* (101) tetragonal Sc$_2$Cu$_2$Bi surface [P4/mbm], slab thickness = 8.4 Å: r2SCAN+SOC work function 3.28 eV
* ZrAu2Al [Fm-3m], (110) surface, 4.6 Å film: r2SCAN+SOC work function 4.33 eV